DFT results

## O-vacancy defect near the HfO<sub>2</sub>(100) (orthorhombic)/SiO<sub>2</sub> (amorphous) interface, 3.0 Å into the amorphous SiO2 from interface 1, at a site bonded to 2 Si
r2SCAN results
remark: one site in one model; shallow levels aren't counted
most stable charge state for E<sub>F</sub> at the valence band maximum of orthorhombic HfO<sub>2</sub>: 2 e
most stable charge state for E<sub>F</sub> at the conduction band minimum of orthorhombic HfO<sub>2</sub>: 0.00 e